DFT results

CsNaZrSe3 (space group Cmcm) by r2SCAN+rVV10 → mean electron effective mass 0.61 electron masses
C9H7ClO2 (space group P21/c) by r2SCAN+rVV10 → mean electron effective mass 9.30 electron masses